C8H10O2 [P2_1/c, #14] by r²SCAN+rVV10 -> dNN(H–O) 1.01 Å, dNN(C–H) 1.09 Å, dNN(C–O) 1.23 Å, nearest-neighbour C–C distance 1.33 Å
Co7 Hf3 Ni2 [R-3m, #166] by DFT (r2SCAN) -> nearest-neighbour Co–Co distance 2.35 Å, dNN(Co–Ni) 2.42 Å, dNN(Hf–Co) 2.72 Å, dNN(Hf–Ni) 2.72 Å
P2Se [C2/m] by r²SCAN+rVV10 -> nearest-neighbour P–P distance 2.25 Å, dNN(P–Se) 2.30 Å
RbBaAlH6 [F-43m] by DFT (r2SCAN) -> dNN(Al–H) 1.75 Å, dNN(Ba–H) 2.85 Å, dNN(Rb–H) 2.85 Å
Ac3 N6 P2 Y1 [P-3m1, #164] by DFT (r2SCAN) -> dNN(P–N) 1.68 Å, dNN(Y–N) 2.30 Å, dNN(Ac–N) 2.70 Å
Ho2Rh3Sn5 [Cmc21] by DFT (r2SCAN) -> dNN(Rh–Sn) 2.61 Å, dNN(Ho–Rh) 2.82 Å, dNN(Ho–Sn) 3.12 Å
ordered Sc3SiSe0.5S1.5 [C2/m, #12] by DFT (r2SCAN) -> dNN(Sc–Si) 2.61 Å, dNN(Sc–S) 2.62 Å, dNN(Sc–Se) 2.74 Å
AgHg2F6 [P42/mnm] by DFT (r2SCAN) -> dNN(Ag–F) 2.05 Å, dNN(Hg–F) 2.13 Å